Computed values

Q: What does ωB97X-D3(BJ) give for gaseous IrCp(CO)(thf) (name: carbonyl(cyclopentadienyl)(tetrahydrofuran)iridium)?
A: The distance from the Ir centre to the nearest ligand C atom is 1.822 Å, the center-to-ligand d_max(Ir–C) is 2.308 Å, the Ir(center)–O(ligand) distance is 2.147 Å, the angle between the Ir–C bond and the Ir–Cp centroid vector is 139 °, the C-Ir-O bond angle is 91 ° and the Cp(centroid)–Ir–O angle is 130 °.

Task: estimate the DD-PBE0 on HSE06 geometries result for Ca on Al's site next to Zr on Al's site in α-Al2O3 (R-3c) (charge +1, spin 1/2, about C1 symmetry, nucleus: Ca with 6 O at 2.06 to 2.40 Å, part of the defect, 4.08 Å from the atom with the most spin).
Answer: calcium-43 NQCC -5.91 MHz and net spin within the atom's Voronoi cell 0.015 electrons

Task: estimate the optB88-vdW//rev-vdW-DF2 result for NiCp(NO) adsorbed on Ni-terminated δ-Ni2Si(100) (axes b < a < c) precovered with 15.3 Si per nm² (supercell area of 1.05 nm²) (remark: the same calculation in rev-vdW-DF2 missed its lab check on clean surfaces).
Answer: E_ads (negative if bound) -2.74 eV

Task: estimate the G0W0 from r²SCAN + r²SCAN relaxation energies result for S-site Bi in cubic Zn4SeS3 (P-43m, no. 215) (ordered phase of the alloy) (remark: spin-orbit coupling matters here, and is left out; the host's gap may be too narrow; not converged with the cell's size; not checked against measurements).
Answer: trap level E_t − E_v (0/-) 1.86 eV

Q: What does DD-RSH-CAM give for Zn at an interstitial site in rhombohedral perovskite LaAlO3 (remark: a lower state may be missing; r2SCAN misplaces the host's 4f levels; the host's gap may be too wide; this method missed its lab check)?
A: The trap level E_t − E_v (2+/+) is 5.04 eV, the trap depth E_c − E_t (2+/+) is 1.37 eV, the trap level E_t − E_v (+/0) is 5.60 eV, the trap depth E_c − E_t (+/0) is 0.82 eV, the trap level E_t − E_v (0/-) is 5.90 eV and the trap depth E_c − E_t (0/-) is 0.52 eV.

Task: estimate the r²SCAN+rVV10 result for a surface Ru atom (bonded to 4 H and 9 Ru; 0.1 Å above the adsorbate-free surface's top heavy atom) beside intact adsorbed SO2 on Ru(0001) slab with H adatoms in threefold fcc sites at full monolayer coverage (0.99 nm⁻² coverage) (remark: a bond of the surface opens).
Answer: shortest Ru–H bond 1.59 Å, maximum Ru–H bond length 1.83 Å, min. Ru-Ru bond distance 2.71 Å and longest Ru–Ru bond 2.74 Å

Task: estimate the r²SCAN+rVV10 result for O-covered Nb(110) at a coverage of 3.3 O atoms/nm², starting from the clean surface (0.92 nm² supercell).
Answer: ⟨q_Bader⟩ before modification, surface Nb sites taking up 1 added O -0.11 e, ⟨q_Bader⟩ after modification, surface Nb coordinated by 1 added O 0.31 e, ⟨d(Nb–Nb)⟩ of the intact back bonds before modification for surface Nb bonded to 1 of the added O atoms 2.827 Å and mean interatomic distance along intact Nb–Nb back bonds in the modified surface, for surface Nb binding 1 added O 2.856 Å

Task: estimate the DFT-r2SCAN result for an added Al atom in NiSi2 (Fm-3m) (having taken the site of one Si, which it pushed off) (remark: the real crystal may never be dilute in its defects).
Answer: relaxation volume in a 192-site supercell 23.7 Å3, nearest defect atom–Ni distance 2.33 Å and Bader charge of the Al defect atom 2.13 e

Task: estimate the DFT-HSE06 result for S on O's site in α-quartz GeO2 (P3121) (net spin 0 μB at charge +2 and 1 μB at charge +1, in a metastable form at charge +2) (remark: the same atoms are lower as another defect; a lower electronic state was found; other motions may carry the capture; the carrier changes its orbital on the way; one vibration describes it poorly; such barriers missed their lab check, and real ones can be far lower).
Answer: Marcus barrier for electron capture in charge state +2 0.25 eV

Task: estimate the harmonic transition-state theory on optB88-vdW//rev-vdW-DF2 result for the reaction Hf(NH2)Cp2* → HfCp2* + NH2* on Hf/N-terminated HfN(100) (remark: the same calculation in rev-vdW-DF2 missed its lab check on barriers).
Answer: log10 k_fwd (s⁻¹) at 200 °C -0.2, log10 k_fwd (s⁻¹) at 300 °C 2.1, log10 k_fwd (s⁻¹) at 400 °C 3.7 and base-10 logarithm of the per-site reverse rate constant in s⁻¹ at 300 °C and unit coverages 7.8

Task: estimate the HISS result for Mg on Sn's site in rutile SnO2 (P42/mnm) (net spin 1 μB at charge -1 and 0 μB at charge -2) (remark: such values missed their lab check).
Answer: vertical transition energy for radiative electron capture, initial charge state -1 0.71 eV, vertical photoionization energy for electron emission from charge state -2 3.53 eV, vertical PL energy, valence band hole captured by the defect at q = -2 0.52 eV and vertical excitation energy from the VBM to the defect level, initial charge state -1 3.34 eV

Q: What does ωB97M-V/C-PCM//B3LYP-D4 give for the oxidation by aqueous H2O2 of the Si–Si bond in silicon modeled as a Si(SiH3)(OH)2–SiH3 cluster (stepwise oxidative pathway, 1 M etchant, 6 added explicit waters) (remark: this method missed its lab check)?
A: The free energy of activation ΔG_act (25 °C, max. rise from reactants or any prior minimum) is 91.5 kJ mol⁻¹ and the common logarithm of the transition-state theory (TST) rate per bond per second in 1 molar etchant at 25 °C is -3.2.